Task: estimate the DFT (r2SCAN) result for W2Mn5AlB2 (P4/mbm).
Answer: magnetization 0.75 T and spin polarization at the Fermi level -7 %

Q: What does DFT (r2SCAN) give for CaZn2Zr (P4/mmm, #123) (remark: metallic, and in good metals electrons carry most of the heat)?
A: The K/μ is 1.75, the speed of longitudinal sound waves is 4.73 km s⁻¹, the shear wave velocity is 2.70 km s⁻¹, the mean sound speed is 3.00 km s⁻¹, the characteristic Debye temperature Θ is 324 K and the minimum phonon thermal conductivity is 0.74 W/(m·K).

Task: estimate the DFT (r2SCAN) result for Pd6Ag5Au (C2/m).
Answer: ΔHf -0.08 eV atom⁻¹

Task: estimate the DFT (r2SCAN) result for Au3CuGe (P2_1/m, #11).
Answer: absorption cross section per unit volume of a small sphere in water from 400 to 700 nm 14 μm²/μm³ and absorption cross section per unit volume of a small sphere in water from 700 to 1350 nm 3.5 μm²/μm³

Task: estimate the DFT (r2SCAN) result for Y4GaSbS9 (Aea2).
Answer: number of 5p electrons per antimony atom in filled states 2.4, number of 3p electrons per sulfur atom in filled states 4.7 and occupied S 3p band center relative to the valence band maximum -2.02 eV

Q: What does DFT (r2SCAN) give for Cu5Ga (R32, #155)?
A: The average atomic basin volume of copper from Bader analysis is 11.8 Å³ and the average atomic basin volume of gallium from Bader analysis is 12.6 Å³.

Task: estimate the r²SCAN+U result for Ba3CoMn2O9 (C2/m, #12).
Answer: atomic volume 12.9 A^3/atom

Q: What does r²SCAN+rVV10 give for BiTe3Y4 (Cmmm, #65)?
A: The Te 5s-band center vs. EF (occupied states) is -12.98 eV, the number of 5p electrons per tellurium atom in filled states is 4.5 and the Te 5p-band center vs. EF (occupied states) is -4.69 eV.